DFT results

| formula | symmetry | functional | assured hole DOS mass mdh calculated with the HSE06 hybrid functional [m0] |
|---|---|---|---|
| GaAl2N3 | Cm | HSE | 2.63 |